Calculated properties

Calculations on orthorhombic ordered Hf0.8Ti0.2Si (space group #71) with LDA yield a calculated band gap of 0.00 eV.
With HSE06@PBE, we obtain for triclinic Br2 Cl6 Ta1 Y1 (space group #1) (+1% strain along the [001] axis, no transverse cell relaxation) a calculated band gap of 3.00 eV.
With PBEsol, we obtain for cubic Si3N4 (silicon nitride) (space group #220) (at the lattice parameters of Ge3N4) a calculated band gap of 2.80 eV. As measured, unstrained Si3N4 (amorphous) has a band gap of 5.0 eV (stoichiometric).
Calculations on SiGe3 (space group Cmcm) with LDA yield a calculated band gap of 0.29 eV.
With r2SCAN, we obtain for L12 AgAu3 (space group #221) (under biaxial strain of +1.5% in the (001) plane, other dimensions fixed) a calculated band gap of 0.00 eV.
Calculations on In3GaSe4 (space group I-42m) with r2SCAN yield a calculated band gap of 0.28 eV.
Calculations on monoclinic ordered Hg0.25Mg0.75S (space group #6) (4.5 GPa) with HSE06@PBE yield a calculated band gap of 2.98 eV.
With PBEsol, we obtain for cooperite (platinum(II) sulfide) (strained +5.4% in shear between [110] and [001]) a calculated band gap of 0.45 eV. Experiment gives unstrained PtS (P42/mmc) an optical gap of 0.8 eV (298 K).
With PBEsol, we obtain for tetragonal La2 O6 Pb1 Ti1 (space group #123) a calculated band gap of 0.00 eV.
Calculations on cubic Ga1 O2 Tl1 (space group #227) (5 GPa) with HSE06@PBE yield a calculated band gap of 3.60 eV.
With GLLB-SC, we obtain for trigonal Hf2 S6 Ti1 (space group #164) a calculated band gap of 0.87 eV.
With PBEsol, we obtain for MnSnTa2O8 (space group C2/m) (no spin) a calculated band gap of 0.00 eV.